Calculated properties

| Crystal | Case | Theory | Smallest interatomic distance between non-bonded adsorbate Al and surface Ru atoms [angstrom] | Maximum change in Al–Cl bond length upon adsorption [angstrom] |
|---|---|---|---|---|
| AlMe2Cl adsorbed on Ru(0001), with a full layer of H in fcc hollows | coverage 0.99 per nm², intact | r²SCAN+rVV10 | 3.58 | 0.026 |